According to HSE06, indium replacing hafnium complexed with a lithium interstitial defect in monoclinic HfO2 (remark: some electrons of In_Hf–Li_i(-2) may be the host's own; shallow levels aren't counted) has a minimum stable charge of -2 e.